Calculated properties

beta-silicon carbide by PET-OMat-S (machine-learned potential) → relative energy E_rel (reference: R3m structure) -4.35 meV atom⁻¹